Simulation summary

When rhombohedral CdSnPBi (R3m, rhombohedral) is calculated with PET-MAD-S 1.6 (machine-learned potential), the formation energy per atom is -0.1 eV atom⁻¹.